Computed values

| formula | case | functional | R_Ba–O [angstrom] |
|---|---|---|---|
| gaseous Ba(OH) | name: hydroxobarium | ωB97X-D3(BJ) | 2.194 |